{"formula": "a-SiO2 with an OH site density of 4.1 sites/nm²", "case": "reaction O-H* + Hf(OtBu)4 → O-Hf(OtBu)3* + tBuOH (Hf(OtBu)4 = tetrakis(tert-butoxo)hafnium) at a full inhibitor layer of butylphosphonic acid (bound by BuPO3H2 + OH* → PC4H10O3* + H2O; 3.4 per nm²), less one molecule per cell,, lateral cell area: 1.45 nm²", "xc": "ωB97M-V//r2SCAN+rVV10", "remark": "not checked against measurements; from a constrained structure, not a true saddle; one patch of a glass that a learned potential made; the slab has a lower form", "ETS relative to the separated reactants [eV]": 0.21, "energy barrier with respect to the adsorbed state [eV]": 1.76}
{"formula": "bare Mo(110)", "case": "reaction [C6H5N]H* + TaCl5 → [C6H5N]TaCl4* + HCl at a full inhibitor layer of aniline (bound by aniline → C6H6N* + ½ H2; 2.6 per nm²), 1.54 nm² cell", "xc": "optB88-vdW//r2SCAN+rVV10", "remark": "not checked against measurements", "ETS relative to the separated reactants [eV]": 0.01, "energy barrier with respect to the adsorbed state [eV]": 1.05, "adsorbed-product state energy with respect to the isolated reactants [eV]": -0.58, "ΔEr for non-interacting reactants going to non-interacting products [eV]": -0.01}
{"formula": "Si(100)-(2×1):H with one H per dimer atom", "case": "reaction [C4H10O3P]* + Ru(tmm)(CO)3 → [C4H10O3P]Ru(tmm)(CO)2* + CO (Ru(tmm)(CO)3 = tricarbonyl(trimethylenemethane)ruthenium) at a full inhibitor layer of butylphosphonic acid (bound by BuPO3H2 + H* → PC4H10O3* + H2; 5.1 per nm²), less one molecule per cell,, lateral cell area: 1.18 nm²", "xc": "rev-vdW-DF2//r2SCAN+rVV10", "remark": "not checked against measurements; from a constrained structure, not a true saddle", "ETS relative to the separated reactants [eV]": 1.95, "energy barrier with respect to the adsorbed state [eV]": 2.46}
{"formula": "bare TiN(100) surface", "case": "reaction [C4H9O3P]H* + MoF6 → [C4H9O3P]MoF5* + HF at a full inhibitor layer of butylphosphonic acid (bound by BuPO3H2 → PC4H10O3* + ½ H2; 5.6 per nm²), less one molecule per cell,, lateral cell area: 1.78 nm²", "xc": "optB88-vdW//r2SCAN+rVV10", "remark": "not checked against measurements; from a constrained structure, not a true saddle; the top may be a constrained point on the way into the layer", "ETS relative to the separated reactants [eV]": -1.36}
{"formula": "a-Al2O3 with an OH site density of 7.2 sites/nm²", "case": "reaction PCl3 → PCl2* + Cl*, lateral cell area: 1.11 nm²", "xc": "optB88-vdW//r2SCAN+rVV10", "remark": "r2SCAN+rVV10 missed its lab check on barriers; a lower path may exist; one patch of a glass that a learned potential made; the slab has a lower form", "ETS relative to the separated reactants [eV]": 0.15}
{"formula": "clean (0001) facet of Ru", "case": "reaction AlEt3 → AlEt2* + Et* (AlEt3 = triethylaluminium) at a full inhibitor layer of (dimethylamino)trimethylsilane (bound by SiMe3(NMe2) → SiC5H14N* + ½ H2; 1.9 per nm²), less one molecule per cell,, lateral cell area: 1.57 nm²", "xc": "r2SCAN+rVV10", "remark": "not checked against measurements", "ETS relative to the separated reactants [eV]": -2.39, "energy barrier with respect to the adsorbed state [eV]": 0.11}
{"formula": "a-HfO2 with an OH site density of 6.7 sites/nm²", "case": "reaction O-[C6H11]* + MoO2Cl2 → O-MoOCl2(O[C6H11])* at a full inhibitor layer of 3-hexyne (bound by hexyne + H* → C6H11*; 2.5 per nm²), lateral cell area: 1.19 nm²", "xc": "HSE06-D3(BJ)//r2SCAN+rVV10", "remark": "not checked against measurements; from a constrained structure, not a true saddle; one patch of a glass that a learned potential made", "ETS relative to the separated reactants [eV]": 1.34, "energy barrier with respect to the adsorbed state [eV]": 1.85}
{"formula": "amorphous Si3N4 with 4.3 NH2 and 4.3 NH per nm²", "case": "reaction N-H* + Ru(PhEt)(Et-chd) → N-Ru(Et-chd)(PhEt·H)* (Ru(PhEt)(Et-chd) = (1-ethyl-1,4-cyclohexadiene)(ethylbenzene)ruthenium), 1.16 nm² cell", "xc": "optB88-vdW//r2SCAN+rVV10", "remark": "r2SCAN+rVV10 missed its lab check on barriers; a lower path may exist; crowded by its periodic images; its edge-sharing tetrahedra may be unusually reactive; one patch of a glass that a learned potential made; the reference surface relaxed to a lower form; the slab has a lower form", "ETS relative to the separated reactants [eV]": 0.72}
{"formula": "OH-terminated a-WO3 (4.1 OH/nm²) as a model for tungsten native oxide", "case": "reaction O-H* + MoO2Cl2 → O-MoO2Cl* + HCl at a full inhibitor layer of bis(dimethylamino)dimethylsilane (bound by SiMe2(NMe2)2 + 2 H* → SiC4H13N* + C2H7N; 2.0 per nm²), less one molecule per cell,, lateral cell area: 1.46 nm²", "xc": "HSE06-D3(BJ)//r2SCAN+rVV10", "remark": "not checked against measurements; from a constrained structure, not a true saddle; one patch of a glass that a learned potential made", "ETS relative to the separated reactants [eV]": -1.00, "energy barrier with respect to the adsorbed state [eV]": 0.45, "shift of the transition-state energy by the inhibitor, inhibited less uninhibited surface, each at its best site [eV]": -0.68}
{"formula": "clean (110) facet of W", "case": "reaction [C4H12NSi]* + HfCp(NMe2)3 → NMe2* + [C4H12NSi]Hf(C5H5)(NMe2)2* (HfCp(NMe2)3 = (cyclopentadienyl)tris(dimethylamido)hafnium) at a full inhibitor layer of bis(dimethylamino)dimethylsilane (bound by SiMe2(NMe2)2 → SiC4H12N* + C2H6N*; 1.3 per nm²), lateral cell area: 1.48 nm²", "xc": "rev-vdW-DF2//r2SCAN+rVV10", "remark": "not checked against measurements; from a constrained structure, not a true saddle", "ETS relative to the separated reactants [eV]": 3.42, "energy barrier with respect to the adsorbed state [eV]": 4.04}
{"formula": "hydrogenated amorphous silicon nitride (SiN:H) with 20% H (modelled as Si44N62H26)", "case": "reaction Si-H + H2 → Si-H + H2 of one molecule with one Si-H bond, at one 1.45 Å bond picked as typical, with the attacked Si bonded to 1 H and 3 N, and the leaving H to 1 Si", "xc": "r2SCAN on r2SCAN+rVV10 geometries", "remark": "barely checked against measurements; the glass is a bond-switching model; probably about 0.2 eV too low, to judge by coupled cluster on molecules; a higher saddle may lie on the way", "energy of the transition state with respect to the separated reactants (free molecule and glass) [eV]": 2.78, "transition-state energy above the molecule's lowest state beside the bond [eV]": 2.14}
{"formula": "wurtzite-type CoO(0001) surface with a bridging OH coverage of 5.7 nm⁻² (model of the native oxide of Co)", "case": "reaction Ru(EtCp)2 → C14H17Ru* + H* (by C-H scission, and then H2O leaves to the gas; Ru(EtCp)2 = bis(ethylcyclopentadienyl)ruthenium) at a full inhibitor layer of acetylacetone (enol) (bound by Hacac + OH* → C5H7O2* + H2O; 2.8 per nm²), less one molecule per cell,, lateral cell area: 1.40 nm²", "xc": "rev-vdW-DF2//r2SCAN+rVV10", "remark": "not checked against measurements; an unconfirmed saddle; this method nearly closes the oxide's gap", "ETS relative to the separated reactants [eV]": 0.54, "energy barrier with respect to the adsorbed state [eV]": 1.24, "shift of the transition-state energy by the inhibitor, inhibited less uninhibited surface, each at its best site [eV]": 0.33}